Compound	Symmetry	Theory	Result
tetragonal Na2BeSiS4	No. 82	r2SCAN meta-GGA	mean Bader charge (Na) 0.87 e; mean Bader charge (Be) 1.68 e; mean Bader charge (Si) 2.69 e; mean Bader charge (S) -1.53 e
orthorhombic CaYAgSe2S	No. 63	r2SCAN meta-GGA	mean Bader charge (Ag) 0.14 e; mean Bader charge (Ca) 1.56 e; mean Bader charge (Y) 1.97 e; mean Bader charge (Se) -1.21 e; mean Bader charge (S) -1.24 e
hexagonal PrAuIn	No. 189	r2SCAN meta-GGA	interband ε2 (3 eV) 16; interband ε2 (5 eV) 6.6
hexagonal Zr2Mn3Al	No. 194	r2SCAN meta-GGA	states at the Fermi level per eV per atom of its element (Zr 4d) 0.95; states at the Fermi level per eV per atom of its element (Mn 3d) 0.48; states at the Fermi level per eV per atom of its element (Al 3p) 0.25
Pm6UO12	R-3	r2SCAN shifted to the HSE06 gap	refractive index at long wavelengths 1.98; electronic permittivity 3.93; refractive index at 589 nm 2.02; birefringence at long wavelengths 0.046; birefringence at 589 nm 0.049; Abbe number 36
rhombohedral K2PbGeCl6	No. 146	r2SCAN+rVV10	calculated least direct gap with spin-orbit coupling 2.57 eV
monoclinic C13H9Cu2N3O4	No. 7	r2SCAN+rVV10	electrons per atom (filled shells, N 2p) 3.5; band centre from the valence band top (filled shells, N 2p) -5.25 eV; electrons per atom (filled shells, H 1s) 0.6; band centre from the valence band top (filled shells, H 1s) -6.74 eV
rhombohedral Fe6CoPd12	No. 148	r2SCAN meta-GGA	states at the Fermi level per eV per atom of its element (Fe 3d) 0.90; states at the Fermi level per eV per atom of its element (Co 3d) 0.76; states at the Fermi level per eV per atom of its element (Pd 4d) 0.29
trigonal KInZrCl6	No. 163	r2SCAN+rVV10	mean electron effective mass 1.90 electron masses
monoclinic SrCoP2O7	No. 14	r2SCAN+U	bulk over shear modulus 1.78; longitudinal sound speed 5.74 km/s; transverse sound speed 3.25 km/s; mean sound speed 3.61 km/s; Debye temperature 461 K; minimum lattice thermal conductivity 1.3 W/(m K)
trigonal PbZnCoF6	No. 163	r2SCAN+U	mean Bader charge (Pb) 1.66 e; mean Bader charge (Zn) 1.51 e; mean Bader charge (Co) 1.54 e; mean Bader charge (F) -0.79 e
hexagonal Sr2Ni12P7	No. 174	r2SCAN meta-GGA	wavelength (dip in reflectance) 400 nm; reflectance (dip in reflectance) 34 %